Computed values

r2SCAN+SOC predicts that Ta2Se3 in P21/m (-1.5% biaxial strain in the (100) plane) has a calculated band gap of 0.0 eV. In experiments on unstrained CdAs2 (I4122), the band gap is 1.0 eV (298 K). DFT-HSE06 predicts that CdAs2 in I4122 (+2% (110) biaxial strain, out-of-plane dimension fixed) has a calculated band gap of 0.8 eV. DFT-HSE06 gives MnFePtCo in Imm2 (-3.6% [100] uniaxial strain, lateral dimensions fixed) (remark: doubtful: it relaxed to a cell whose proportions differ from the given one's by over 8%) a calculated band gap of 0.0 eV. DFT-r2SCAN predicts that Cd2Si2PAs3 in P1 has a calculated band gap of 1.4 eV. M08-HX gives RbMgCrI6 in P312 a calculated band gap of 4.2 eV. DD-RSH-CAM predicts that B2S2O9 in C2 (under 1.5 GPa pressure) has a calculated band gap of 12.3 eV. DFT-HSE06 predicts that CrHgO2 in R-3m (parallel magnetic moments) has a calculated band gap of 0.0 eV. DFT-HSE06 gives B1 NpTe a calculated band gap of 0.0 eV. DFT-HSE06 gives Na4CdAs2 in R-3m (+2.4% biaxial strain parallel to (0001)) a calculated band gap of 1.0 eV. As measured, W5Si3 (I4/mcm) at ambient pressure has a band gap of 0 eV (a metal, no gap). DFT-PBEsol gives W5Si3 in I4/mcm (at 6 GPa) a calculated band gap of 0.0 eV. DD-PBE0 predicts that Ca3HfTiO7 in I4mm (under 8 GPa pressure) has a calculated band gap of 3.7 eV. MVS predicts that CdAuF5 in P-1 has a calculated band gap of 2.7 eV. DFT (LDA) predicts that BaFeIrO6 in P312 (at 1.5 GPa) has a calculated band gap of 0.0 eV. BEEF-vdW predicts that VTe2 in P63mc (+2.25% (0001) biaxial strain, out-of-plane dimension fixed) has a calculated band gap of 0.0 eV. r2SCAN+rVV10 gives Hf6CO2 in P-31m a calculated band gap of 0.0 eV. HISS gives Fe2Ir4Au3 in C2/m a calculated band gap of 0.0 eV.